Simulation summary

nitrided SiO2 on Si(001), O atom (bonded to 2 Si at 1.63 to 1.64 Å with an angle of 152°; 1.6 Å from the defect's centre; 5.5 Å into the amorphous SiO2 from the other interface) at a Si dangling bond (backed by three O) (charge 0; spin moment 1 μB; 5.9 Å into the amorphous SiO2 from the interface) in a stack; HSE06 ΔSCF (remark: atoms' shifts narrowly missed their lab check; one small model of the interface; the mean of any spin-split line); ΔBE(O 1s) vs. the interior mean of defect-free amorphous SiO₂: -0.17 eV
amorphous HfO2 on amorphous In3GaZn2O8, O atom (bonded to 1 Zn at 2.01 Å and 3 In at 2.15 to 2.27 Å; 1.5 Å from the defect's centre; 3.4 Å into the amorphous In3GaZn2O8 from the interface) at an O vacancy (charge 0; 4.0 Å into the amorphous In3GaZn2O8 from the interface) in a stack; HSE06 ΔSCF (remark: atoms' shifts narrowly missed their lab check; one small model of the interface; includes a wider rearrangement of the stack; atoms move off their sites; the defect has rebonded away from its first site); O 1s binding energy shift with respect to the same atom without the defect: 0.64 eV
amorphous In-Ga-Zn oxide (In:Ga:Zn = 3:2:1), O atom (neighbours In at 2.10 Å (which has 5 O), In at 2.11 Å (6 O), In at 2.11 Å (5 O); 3.02 Å from the defect) at an O vacancy holding one H (charge -1; as H on metal; the missing O was bonded to 2 In and 1 Ga; nearest metals In at 1.9 Å, In at 2.1 Å, Ga at 2.4 Å, Ga at 3.3 Å and Ga at 3.4 Å); LAK ΔSCF on r2SCAN geometries (remark: not checked against measurements; a learned potential made the glass; it may ionize in a larger cell; metals trap two of the electrons, and in HSE06 such forms are almost never as stable as charge +1; without the cell's charged background, about 0.2 eV higher per unit of positive charge); ΔEB(O 1s) with respect to the pristine-film O average: -1.06 eV
monolayer WS₂ capped with amorphous HfO₂, O atom (bonded to 3 Hf at 2.09 to 2.18 Å; 1.1 Å from the defect's centre; 1.9 Å into the amorphous HfO2 from the interface) at an O vacancy (charge +2; 1.1 Å into the amorphous HfO2 from the interface) in a stack; HSE06 ΔSCF on HSE06+D3(BJ) geometries (remark: atoms' shifts narrowly missed their lab check; one small model of the interface; atoms move off their sites; the defect has rebonded away from its first site); ΔBE(O 1s) vs. the interior mean of defect-free amorphous HfO₂: 0.46 eV